First-principles data

Compound & Space group & Functional & Result \\
\hline
NaZn3F7 & C2/c & r2SCAN shifted to the HSE06 gap & static refractive index n(0) 1.47; high-frequency dielectric constant ε$_∞$ 2.16; real part of the complex refractive index at 589 nm 1.48; long-wavelength birefringence 0.015; birefringence at 589 nm 0.016; Abbe number 80 \\
C$_{13}$H$_{13}$BrN$_2$O$_4$ & P-1 & r2SCAN+rVV10 & per-atom electron population of the occupied N(2p) states 2.6; normalized first moment of the occupied N 2p projected density of states about the VBM -5.80 eV; per-atom electron population of the occupied Br(4p) states 5.0; normalized first moment of the occupied Br 4p projected density of states about the VBM -2.49 eV \\
Sc$_3$HfP$_4$ & Cmmm & r2SCAN meta-GGA & R(450 nm) 41 %; R(550 nm) 39 %; R(633 nm) 36 %; R(650 nm) 35 % \\
PaTcIn & C2/m & r2SCAN meta-GGA & total DOS at the Fermi energy calculated with SOC 0.56 per eV per atom \\
BaCaNi & C2/m & r2SCAN+rVV10 & magnitude of the Ca quadrupole coupling constant 2.07 MHz; frequency of the uppermost Ca NQR line 0.396 MHz; electric field gradient (EFG) V$_{zz}$ at nickel nuclei 2.72 ×10²¹ V/m²; quadrupole asymmetry parameter for nickel 0.03; magnitude of the Ni quadrupole coupling constant 10.7 MHz; frequency of the uppermost Ni NQR line 5.33 MHz \\
SrPtIn5 & P4/mmm & r2SCAN meta-GGA & electric field gradient (EFG) V$_{zz}$ at strontium nuclei 1.27 ×10²¹ V/m²; quadrupole asymmetry parameter for strontium 0.00; magnitude of the Sr quadrupole coupling constant 9.38 MHz; frequency of the uppermost Sr NQR line 1.56 MHz \\
K3NaCu2H6 & P-3m1 & r2SCAN meta-GGA & m$_n$* parallel to the (001) plane 0.91 m₀; electron effective mass along the c axis 1.2 m₀ \\
Li$_2$CdP$_4$O$_{12}$ & Pnma & r2SCAN+SOC & magnitude of the valence-band spin splitting 0.00 meV; linear-in-k valence-band spin-splitting parameter 0.00 eV Å; conduction-electron spin splitting 0.00 meV; SOC-induced spin-splitting parameter α (conduction band) 0.00 eV Å \\